Computed values

Formula, Space group, System, Functional, Result
Sr2CuInO4, P21/c, -, r2SCAN, net moment 0.00 μB per atom
VNiLiO4, No. 91, start: r²SCAN, spin-polarised G₀W₀@r2SCAN (with r2SCAN+U's spin-orbit coupling added), band gap by G0W0 from r2SCAN with spin-orbit coupling 3.28 eV; splitting of the conduction edge between the spins by G0W0 from r2SCAN with spin-orbit coupling 0.31 eV; margin from the conduction edge up to the lowest empty d level by G0W0 from r2SCAN with spin-orbit coupling 0.00 eV
Ta4In3BaO12, No. 166, -, r2SCAN, net moment 0.00 μB per atom
BaB4, No. 139, -, r2SCAN+rVV10, mean surface energy of the equilibrium shape 0.86 J/m²; share of the equilibrium shape on its main form of face 64 %; flatness of the equilibrium shape 4.06; elongation of the equilibrium shape 1; sphericity of the equilibrium shape 0.68; formation energy of a 5 nm particle -0.287 eV per atom
Ti2TaMoC4, P63/mmc, (10-10) surface, r2SCAN, work function 3.78 eV
VOsIrZn, R-3m, -, r2SCAN, shear modulus 132 GPa; Young's modulus 343 GPa
Bi7Na8SbO24, No. 146, (0001) face, r2SCAN, surface energy 0.34 J/m²
YRu2Al2B, P4/mmm, -, "RPA on RPBE's orbitals, for r2SCAN's lowest face", surface energy by the RPA 1.73 J/m²
HgNa2SiO4, No. 7, -, r2SCAN, net moment 0.00 μB per atom
Ni16La7, No. 121, -, PBEsol, net moment 0.00 μB per atom
Bi12Ba2Te21, No. 148, (0001) face, r2SCAN, adsorption energy of whole H2O in r2SCAN -0.42 eV
Zr6Tl3N4, No. 187, -, r2SCAN, energy of formation -1.23 eV per atom